{"formula": "amorphous InGaZnO4 (cooled at 270 K/ps)", "case": "O atom (bonded to 3 In and 1 Ga; 2.86 Å from the defect) at an O vacancy holding two H (charge 0; as two H on metals; the missing O was bonded to 2 In and 1 Ga; nearest metals Ga at 1.8 Å, In at 2.3 Å, Zn at 2.8 Å, In at 2.9 Å and Zn at 3.5 Å)", "xc": "HSE06 on r2SCAN geometries", "remark": "such values missed their lab check; a learned potential made the glass; includes a lasting rearrangement of the glass", "quadrupole coupling C_Q of ¹⁷O [MHz]": -1.90}